We ran r2SCAN+D3(BJ) on InGaAsP in Cc and found that its volume is 23.8 Å³/atom.